First-principles data

Hf2Si (dihafnium silicide) in I4/mcm
functional: r²SCAN
energy of formation: -0.79 eV per atom
expt.: formation enthalpy = -190 kJ/mol (298 K)

rhombohedral Bi2Te3 in R-3m, no spin
functional: r²SCAN+D4
energy of formation: -0.27 eV per atom
expt.: Bi2Te3 (R-3m): formation enthalpy = -18.75 kcal/mol (298 K, thermochemical measurement)

LaGaTeO6 in P-31c
functional: r²SCAN
energy of formation: -2.24 eV per atom

Al2CTe in I-42d
functional: r²SCAN+rVV10
energy of formation: -0.26 eV per atom